Simulation summary

Calculations on LiRuCd$_{2}$ (Fm$\bar{3}$m) with PBE (remark: doubtful) yield an average DOS within approximately ±0.2 eV of the Fermi level of 0.580 states/eV per atom. With PBE+SOC, we obtain for Ru5Pt (P-6m2) (+1.5% biaxial strain in the (0001) plane) an average DOS within approximately ±0.2 eV of the Fermi level of 1.000 states/eV per atom. Calculations on HfNb$_{2}$O$_{6}$ (C222) with LDA yield an average DOS within approximately ±0.2 eV of the Fermi level of 0.619 states/eV per atom. Calculations on In$_{2}$PSb (R3m) (-0.75% [0001] uniaxial strain) with r2SCAN yield an average DOS within approximately ±0.2 eV of the Fermi level of 0.024 states/eV per atom. Calculations on CuSn$_{3}$O$_{4}$ (P4mm) (at 3 GPa) with PBE yield an average DOS within approximately ±0.2 eV of the Fermi level of 0.216 states/eV per atom, a spin polarization near the Fermi level of -2.39 % and a max. atomic spin moment m$_{s}$ of 0.455 μ_B. Calculations on a sheet of MoVS$_{4}$ with PBE yield an average DOS within approximately ±0.2 eV of the Fermi level of 0.386 states/eV per atom. Calculations on Pd$_{2}$GeSi (P2$_{1}$/m) (at the lattice parameters of Ni$_{2}$GeSi) with PBEsol yield an average DOS within approximately ±0.2 eV of the Fermi level of 0.216 states/eV per atom. With PBE, we obtain for face-centered cubic gold an average DOS within approximately ±0.2 eV of the Fermi level of 0.292 states/eV per atom, a ⟨v$_{F}$⟩ of 13.23 10⁵ m/s, a polycrystalline shear modulus in the Voigt-Reuss-Hill approximation of 18.32 GPa, an E$_{Hill}$ of 52.67 GPa, an elastic stiffness c11 of 154.8 GPa and an elastic stiffness c12 of 133.4 GPa. Measurements on Au (Fm-3m) find a shear modulus of 28 GPa (fcc, polycrystal), a Young's modulus of 82.7 GPa (fcc), a C11 of 189 GPa (fcc) and a C12 of 162.98 GPa (single crystal, 296.5 K). With RPBE, we obtain for NiAgSn$_{8}$ (C222) an average DOS within approximately ±0.2 eV of the Fermi level of 0.396 states/eV per atom. Calculations on HfCoNiSi$_{2}$ (I$\bar{4}$m2) (+3.6% biaxial strain parallel to (110)) with RPBE yield an average DOS within approximately ±0.2 eV of the Fermi level of 0.625 states/eV per atom, a spin polarization near the Fermi level of 2.85 % and a max. atomic spin moment m$_{s}$ of 0.399 μ_B. Calculations on Ga$_{2}$AlSb$_{3}$ (C2/m) (+1% biaxial strain parallel to (001)) with PBEsol yield an average DOS within approximately ±0.2 eV of the Fermi level of 0.350 states/eV per atom, a strain energy per atom of 1.855 meV/atom and an average in-plane stress (σ$_{xx}$ + σ$_{yy}$)/2 (tensile > 0) of 1.328 GPa. Calculations on TaNbMoSi₆ (No. 3) with r2SCAN yield an average DOS within approximately ±0.2 eV of the Fermi level of 0.288 states/eV per atom. With rSCAN, we obtain for Ta2HfC3 (I4/mmm) an average DOS within approximately ±0.2 eV of the Fermi level of 0.271 states/eV per atom. With PBE, we obtain for FeCoPdCu (Pmmm) an average DOS within approximately ±0.2 eV of the Fermi level of 0.797 states/eV per atom, a ⟨v$_{F}$⟩ of 3.050 10⁵ m/s, a spin polarization near the Fermi level of -66.40 % and a max. atomic spin moment m$_{s}$ of 3.019 μ_B. With revTPSS, we obtain for TaGe2 (P6222) (-4.5% biaxial strain in the (10-10) plane) an average DOS within approximately ±0.2 eV of the Fermi level of 0.328 states/eV per atom. With revPBE, we obtain for PVC$_{2}$ (P6$_{3}$mc) an average DOS within approximately ±0.2 eV of the Fermi level of 0.653 states/eV per atom. Calculations on β-LiAl (Fd-3m) (+1% biaxial strain in the (111) plane) with LDA (VWN) yield an average DOS within approximately ±0.2 eV of the Fermi level of 0.179 states/eV per atom and a ⟨v$_{F}$⟩ of 5.513 10⁵ m/s. Calculations on GeSiP2 (Cm) (+4.5% biaxial strain in the (010) plane, other dimensions held) with PBEsol yield an average DOS within approximately ±0.2 eV of the Fermi level of 0.214 states/eV per atom, a ⟨v$_{F}$⟩ of 11.86 10⁵ m/s, a strain energy per atom of 42.46 meV/atom and an average in-plane stress (σ$_{xx}$ + σ$_{yy}$)/2 (tensile > 0) of 8.242 GPa. Calculations on Sb$_{2}$V$_{2}$P$_{3}$Cl$_{3}$ (Pmm2) with r2SCAN yield an average DOS within approximately ±0.2 eV of the Fermi level of 0.435 states/eV per atom, a spin polarization near the Fermi level of 64.48 % and a max. atomic spin moment m$_{s}$ of 1.987 μ_B. With r²SCAN+D3(BJ), we obtain for Tl$_{2}$SbBi (P4/mmm) (at the lattice parameters of In$_{2}$SbBi) (remark: doubtful) an average DOS within approximately ±0.2 eV of the Fermi level of 0.441 states/eV per atom and a ⟨v$_{F}$⟩ of 5.986 10⁵ m/s. With PBE, we obtain for TiMoN$_{2}$ (P$\bar{3}$m1) (remark: doubtful) an average DOS within approximately ±0.2 eV of the Fermi level of 0.285 states/eV per atom. With PBEsol, we obtain for IrPtGe2 (Pmn21) (at 9 GPa) an average DOS within approximately ±0.2 eV of the Fermi level of 0.143 states/eV per atom. Calculations on Ag$_{3}$Cu$_{3}$Sn$_{2}$ (Pmm2) (at 2.5 GPa) with PW91 yield an average DOS within approximately ±0.2 eV of the Fermi level of 0.267 states/eV per atom. With LDA, we obtain for V$_{2}$O$_{2}$Se (I4$_{1}$md) (at 4.5 GPa) an average DOS within approximately ±0.2 eV of the Fermi level of 0.878 states/eV per atom, a spin polarization near the Fermi level of 37.29 % and a max. atomic spin moment m$_{s}$ of 1.373 μ_B. With r2SCAN, we obtain for LaScGe (I4/mmm) (on the lattice of LaScSb) (remark: doubtful: the average over energy may be far from the value at the Fermi level itself, and can even change the other way) an average DOS within approximately ±0.2 eV of the Fermi level of 1.290 states/eV per atom. With PBEsol, we obtain for cubic SRO an average DOS within approximately ±0.2 eV of the Fermi level of 0.567 states/eV per atom, a spin polarization near the Fermi level of 7.15 % and a max. atomic spin moment m$_{s}$ of 0.796 μ_B. When SrRuO3 (perovskite, Pnma) is measured, the ordered moment is 1.4 μB (for Ru, neutron diffraction). With PBEsol, we obtain for GaAlO$_{3}$ (Pm$\bar{3}$m) an average DOS within approximately ±0.2 eV of the Fermi level of 0.416 states/eV per atom. With AM05, we obtain for SrFe$_{2}$PbO$_{6}$ (P4/mmm) an average DOS within approximately ±0.2 eV of the Fermi level of 0.220 states/eV per atom, a spin polarization near the Fermi level of -18.18 % and a max. atomic spin moment m$_{s}$ of 2.948 μ_B. With PBE, we obtain for molybdenum phosphide (P$\bar{6}$m2) an average DOS within approximately ±0.2 eV of the Fermi level of 0.407 states/eV per atom and a ⟨v$_{F}$⟩ of 5.983 10⁵ m/s. With AM05, we obtain for famatinite Cu$_{3}$SbS$_{4}$ (I$\bar{4}$2m) (+3% biaxial strain parallel to (100)) an average DOS within approximately ±0.2 eV of the Fermi level of 0.272 states/eV per atom, a strain energy per atom of 8.332 meV/atom and an average in-plane stress (σ$_{xx}$ + σ$_{yy}$)/2 (tensile > 0) of 2.371 GPa. Calculations on Sc$_{4}$IrCuZn$_{2}$ (R$\bar{3}$m) with r2SCAN yield an average DOS within approximately ±0.2 eV of the Fermi level of 0.484 states/eV per atom. With r2SCAN, we obtain for TiTaSi4 (Amm2) (+1.5% biaxial strain in the (001) plane) an average DOS within approximately ±0.2 eV of the Fermi level of 0.393 states/eV per atom.